We ran r2SCAN on Zn2Y3Si4 [C2/m] and found that its lattice constant a is 10.70 Å, its lattice constant b is 4.070 Å, its lattice constant c is 8.050 Å, its density is 4.912 g/cm³, its mean distance to the nearest neighbour is 2.568 Å and its β of the conventional cell is 100.4 °.